Q: What does HSE06 on r2SCAN geometries give for an In atom (bonded to 6 O at 2.12 to 2.29 Å) in low-density amorphous structure of InGaZnO4 at 5.24 grams per cubic centimetre (defect-free, melt-quenched sample 7) (remark: such values missed their lab check, which had only other elements; a learned potential made the glass)?
A: The quadrupole coupling C_Q of ¹¹⁵In is 189 MHz.